Simulation summary

HSE06 on r2SCAN geometries run on amorphous InZnO_x (In/Zn = 1/1), H atom (neighbours In at 1.75 Å (which has 3 O), In at 1.90 Å (4 O); nearest O at 2.31 and 2.71 Å) at interstitial H (charge -1; as H on metal; nearest metals In at 1.7 Å, In at 1.9 Å, In at 2.7 Å, In at 2.8 Å and In at 3.4 Å) (remark: such values missed their lab check, which had only other elements; a learned potential made the glass; usually not the lowest form at this charge) finished: ²H quadrupolar coupling constant (C_Q) = 0.076 MHz, ηQ = 0.32
PBEsol ΔSCF on r2SCAN+rVV10 geometries run on amorphous SiO2 with 4.1 OH groups/nm², Si atom (in a molecule with no bond to the surface; bonded to H and 3 N) of intact adsorbed SiH(NMe2)3, coverage 0.69 per nm² (remark: not checked against measurements; one small patch, and a learned potential made the glass; the surface is metastable, as it has a lower form) finished: core-level Si 2p3/2 binding-energy shift (relative to Si bonded to H and 3 N in gaseous SiH(NMe2)3) = 0.54 eV
DD-PBE0 run on an O vacancy in amorphous In-Zn oxide (In:Zn = 5:1), mean over sites, Fermi level at the conduction band minimum, against ½O2 (remark: a learned potential made the glass; not checked against measurements) finished: formation energy of the defect in the +2 charge state = 2.57 eV
r2SCAN + a Boltzmann-Landauer line model run on polycrystalline θ-CuAl2 interconnect line with a 2 nm nonconducting liner, trench twice as deep as wide, 295 K, diffuse walls, grains as long as the conductor is wide (remark: not checked against measurements; some of the line model's inputs missed their lab checks; the grain boundaries' resistance may not be converged) finished: resistance per unit length for a 10 nm wide trench = 2690 Ω/μm, resistance per unit length for a 15 nm wide trench = 602 Ω/μm, resistance per unit length for a 20 nm wide trench = 238 Ω/μm, resistance per unit length for a 50 nm wide trench = 18.9 Ω/μm
HISS run on O vacancy that has trapped two H in amorphous In2O3, Fermi level at the conduction band minimum, against ½O2 and ½H2 (remark: a learned potential made the glass; not checked against measurements) finished: site-to-site standard deviation of the formation energy in charge state +2 = 0.37 eV, site-to-site standard deviation of the formation energy in charge state 0 = 0.67 eV
RPBE + harmonic transition-state theory on rescaled rev-vdW-DF2 geometries and vibrations run on outward diffusion of H at the Cu(111) surface, 2.0 H atoms/nm², from its most stable site 2.15 to 4.3 Å deep to that up to 2.15 Å deep, no tunneling finished: rate constant at 200 °C expressed as log₁₀(k/s⁻¹) = 8.8, rate constant at 300 °C expressed as log₁₀(k/s⁻¹) = 9.5, rate constant at 400 °C expressed as log₁₀(k/s⁻¹) = 10.0
r²SCAN run on HfSiO4 (space group I41/amd, #141), pair made of a H interstitial and a H interstitial, charge 0, C2 symmetry, atom: one of the defect's two H, with 1 H and 1 Hf as neighbours finished: highest single-atom vibrational wavenumber with all other atoms frozen = 3186 cm^-1, second-highest vibrational wavenumber from the single-atom partial Hessian (all other atoms frozen) = 1012 cm^-1, single-atom vibrational frequency in the softest direction with all other atoms frozen = 830 cm^-1
transition-state theory on r2SCAN+rVV10 run on clean Ru(0001), tetrakis(ethylmethylamido)hafnium adsorbed on a full inhibitor layer of acetic acid (bound by AcOH → C2H3O2* + ½ H2; 7.6 per nm²), less one molecule per cell,, 1.57 nm² cell, gas at 10 Pa (remark: not checked against measurements; with estimated vibrations) finished: common logarithm of the fraction of sites occupied by the intact molecule at equilibrium at 250 °C, disregarding reactions = -10.3